We ran PET-OMat-S (machine-learned potential) on orthorhombic MgSiSb2 (No. 33) and found that its volume is 31.1 Å³ per atom. When LaScB2O6 (R-3) (+0.75% uniaxial strain along [11-20]) is calculated with DFT (r2SCAN), the strain energy E_s is 0.300 meV per atom and the stress along the uniaxial loading direction (positive for tension) is 1.214 GPa. When rhombohedral Si2C3 (No. 166) is calculated with DFT (r2SCAN) (remark: doubtful: it includes the strain energy of another functional's geometry), the ΔE_f is 0.51 eV per atom. When tetragonal ordered In0.5Al0.5Sb (No. 115) (+2% biaxial strain in the (110) plane, other dimensions held) is calculated with DFT (PBEsol), the calculated band gap is 0.17 eV. When hexagonal Mo3TiS8 (No. 187) is calculated with GFN1-xTB (tight binding) (remark: doubtful: it relaxed to a cell whose proportions differ from the given one's by over 8%), the volume is 17.8 Å³ per atom. When orthorhombic ordered ZnS0.5Se0.5 (No. 31) is calculated with DFT (r2SCAN), the volume is 21.1 Å³ per atom. When rutile zinc difluoride (-3% uniaxial strain along [001]) is calculated with PBE+D3 (remark: doubtful), the hole eff. mass (directional harmonic avg.) is 2.996 m₀. We ran DFT (PBEsol) on trigonal ordered HgS0.5Te0.5 (No. 156) (+2% uniaxial strain along [0001], other dimensions held) (remark: without LO-TO splitting) and found that its top zone-centre optical mode is 230 1/cm.